Calculated properties

## NbIr3 (Pm-3m), Ru substituting for Nb, 1 in 8
r2SCAN+rVV10 results
substitution energy: 3.52 eV

## Hf3O8Sn (P2), Ta dopant on a Hf site (Ta_Hf) (site 1 of 3), substituted fraction x = 1/6
r2SCAN+D3(BJ) results
substitution energy: 3.24 eV

## Y2Pd4GaGe3 (C222), Bi substituting for Ge (4-fold site), 1 in 9
GGA-PBEsol results
substitution energy: 1.15 eV

## Au6CuInSn8 (P-3m1), Bi dopant on a Sn site (Bi_Sn) (site 2 of 4), substituted fraction x = 1/24
GGA-PBEsol results
substitution energy: 0.38 eV

## MgNi4P2 (P42/mnm), Cd dopant on a Mg site (Cd_Mg), substituted fraction x = 1/4
GGA-PBEsol results
substitution energy: 1.62 eV

## MoSe8VW2 (Pmm2), Sb dopant on a W site (Sb_W) (site 2 of 2), substituted fraction x = 1/4
r2SCAN+rVV10 results
substitution energy: 4.46 eV

## Au9Ga2Bi (P6/mmm), Zn substituting for Ga, 1 in 6
PET-OMAD-S (machine-learned potential) results
substitution energy: -0.08 eV

## Cu4InLa (F-43m), Ba dopant on a La site (Ba_La), substituted fraction x = 1/4
GGA-PBEsol results
substitution energy: 1.51 eV

## Zr5CuSb3 (P63/mcm), Au substituting for Cu, 1 in 4
r2SCAN meta-GGA results
substitution energy: -0.51 eV

## C5Ta2WZr2 (C2/m), Hf dopant on a Zr site (Hf_Zr), substituted fraction x = 1/6
r2SCAN meta-GGA results
substitution energy: -0.11 eV

## Ge3HfN8Si2 (C2/m), C dopant on a N site (C_N) (next to 1 Ge, 1 Hf and 2 Si), substituted fraction x = 1/16
MACE-MPA-0 (machine-learned potential) results
substitution energy: 2.57 eV

## NbPt3 (P21/m), Bi dopant on a Nb site (Bi_Nb) (site 2 of 2), substituted fraction x = 1/8
GAM results
substitution energy: 2.05 eV

## B-V2O5 (C2/c), Mo substituting for V, 1 in 12
GGA-PBEsol results
remark: doubtful
substitution energy: 0.85 eV

## Al9MoPtW (P312), Sn dopant on an Al site (Sn_Al) (site 4 of 4), substituted fraction x = 1/27
BEEF-vdW results
substitution energy: 1.24 eV

## S2Se2SnZr (Cm), Bi dopant on a Sn site (Bi_Sn) (5-fold site), substituted fraction x = 1/4
r2SCAN meta-GGA results
substitution energy: 0.77 eV

## A15 AuV3, Lu dopant on an Au site (Lu_Au), substituted fraction x = 1/8
GGA-PBEsol results
substitution energy: 2.14 eV

## Ag4CuMg5 (P4/mmm), In dopant on an Ag site (In_Ag) (8-fold site), substituted fraction x = 1/16
SevenNet-0 (machine-learned potential) results
substitution energy: 0.38 eV

## Ba2CuGa7 (Cmm2), Cd dopant on a Ga site (Cd_Ga) (site 2 of 5), substituted fraction x = 1/21
HSE06 hybrid DFT results
substitution energy: 0.42 eV

## HfNbTa (P3m1), Ti dopant on a Nb site (Ti_Nb), substituted fraction x = 1/9
GGA-PBEsol results
substitution energy: 0.11 eV

## Mo2NbSe2Te4 (P3m1), Sb dopant on a Te site (Sb_Te) (site 3 of 4), substituted fraction x = 1/16
rev-vdW-DF2 results
remark: doubtful: it includes the strain energy of another functional's geometry
substitution energy: 1.11 eV

## FeCoP4 (P2/m), B substituting for P (next to 2 Co, 1 Fe and 1 P), 1 in 16
SevenNet-l3i5 (machine-learned potential) results
substitution energy: 1.63 eV

## wolframite-type scandium tantalate, Ga dopant on a Ta site (Ga_Ta), substituted fraction x = 1/4
HSE06 hybrid DFT results
substitution energy: 8.91 eV

## Al3AsIn3P5 (P1), Si dopant on an In site (Si_In) (site 2 of 3), substituted fraction x = 1/6
HSE06 hybrid DFT results
remark: doubtful: it includes the strain energy of another functional's geometry
substitution energy: 1.47 eV

## Ti5Si3 (P63/mcm), Fe substituting for Ti (15-fold site), 1 in 20
GGA-PBEsol results
substitution energy: 1.53 eV